We ran r²SCAN on an O atom (bonded to 2 Ga at 1.77 to 1.80 Å) in amorphous Ga2O3 (defect-free, quenched sample 4) (remark: such values missed their lab check; a learned potential made the glass) and found that its ¹⁷O quadrupole coupling C_Q (eQV_zz/h) is -4.34 MHz and its EFG tensor asymmetry is 0.86.

When the reaction ZnF* → Zn* + F* on Ir(111) is calculated with RPBE//rev-vdW-DF2 (remark: this method puts whole depositions too far uphill), the ΔE_r (each adsorbed species calculated separately) is 0.99 eV.